Computed values

We ran DFT-HSE06 on a fluorine-for-oxygen substitution next to a lanthanum vacancy in hexagonal lanthana in P3̄m1, No. 164 (charge -3, spin 1/2, on the O site with 4 La at a mean 2.39 Å, about Cs symmetry, nucleus: La with 7 O at 2.37 to 2.80 Å, 3.86 Å from the atom with the most spin) (remark: hardly checked against measurements for such a metal; the orbital term is left out, and may be large; the isotropic part lacks core polarization) and found that its lanthanum-139 principal hyperfine constant closest to zero is -2.39 MHz, its intermediate-magnitude principal value of the ¹³⁹La hyperfine tensor is -13.7 MHz and its ¹³⁹La A-tensor principal component (largest in magnitude) is -15.6 MHz.